DFT results

Formula & Space group & System & Method & Work function [eV] \\
\hline
(010) RuTiZr$_{2}$N$_{4}$ surface & #11 & thickness t = 4.8 Å & PBEsol & 3.35 \\